compound & space group & system & functional & result \\
\hline
orthorhombic Ni$_{2}$InSb & Pmn2$_{1}$ & uniaxially strained by -3% along [010] & GGA-PBEsol & length of lattice vector a 3.803 angstrom; lattice constant b 5.915 angstrom; lattice parameter c 5.755 angstrom; theoretical density 9.081 g/cm3; average distance from each atom to its closest neighbor 2.532 angstrom; minimum first-shell distance around Sb 2.471 angstrom \\
SnHgSe2 & P4/mmm & at 1.5 GPa & LDA & atomic volume 23.2 A^3/atom \\
monoclinic HfZr$_{2}$Ti$_{3}$N$_{6}$ & C2/m & - & PET-OMat-S (machine-learned potential) & atomic volume 10.9 A^3/atom \\
rhombohedral ZrNb$_{3}$C$_{4}$ & R$\bar{3}$m & - & SevenNet-l3i5 (machine-learned potential) & formation enthalpy -0.63 eV per atom \\